Computed values

formula, symmetry, case, method, remark, result
Sc3Ru2IrAl3, P-62m, "(10-10) surface, 11.7 Å film", DFT-PBEsol, -, surface energy γ 1.7 J/m^2
CrRh3, "P63/mmc, hexagonal", "(0001) surface, 6.3 Å thick", mBEEF, doubtful, magnetic moment 0.2 μ_B/atom
Ag2Cu, P4/nmm, "(001) surface, 11.1 Å film", DFT-r2SCAN, -, vacuum work function 4.2 eV
Pt3Ni5Ge3Si5, "Cm, monoclinic", "Ru atom occupying a Ni lattice site (Ru_Ni) (next to 3 Ge, 3 Ni, 1 Pt and 3 Si), 1 in every 10 substituted", HSE12, -, electronic DOS in a window of about ±0.4 eV centered on the Fermi energy 0.195 states/eV per atom
Ba2NiN2, "I4/mmm, tetragonal", "(001) surface, 18.9 Å thick", r2SCAN+rVV10, -, magnetic moment 0.4 μ_B/atom
SrRuIrGa2, "I-4m2, tetragonal", "neutral antisite Ru on the Ir sublattice (Ru_Ir), periodic cell with 25 atoms", DFT-r2SCAN, -, mean outward displacement of first-shell atoms from the defect site -0.001 Å; maximum host-atom displacement 0.034 Å
GaAlSb2, "Pmm2, orthorhombic", -, DFT-HSE06, -, calculated largest gap near EF 1.244 eV; calculated E_LUMO − E_HOMO 1.244 eV
TiTaSb, "I4/mmm, tetragonal", "(001) surface, 14.3 Å thick", BEEF-vdW, -, calculated bandgap energy 0.0 eV
YZr5N6, "C2/m, monoclinic", "neutral H interstitial (H_i), supercell size: 36 atoms, reference: pure elements", DFT-r2SCAN, -, defect formation enthalpy ΔHf 1.3 eV
Ba2In, "Pnma, orthorhombic", "(100) surface, 11.7 Å thick", DFT-r2SCAN, -, electronic DOS in a window of about ±0.2 eV centered on the Fermi energy 0.933 states/eV per atom
chalcopyrite ZnSnAs2, -, "Sc atom occupying a Sn lattice site (Sc_Sn), 1 in every 10 substituted", DFT-PBEsol, -, cell parameter a 5.832 Å; lattice parameter c 11.73 Å; mean dopant–neighbour distance over the 4 closest atoms 2.609 Å; change in cell volume per atom -0.462 %
La2NiCuO6, "R-3, rhombohedral", "(11-20) surface, 10.9 Å thick", DFT-PBEsol, -, surface energy γ 1.1 J/m^2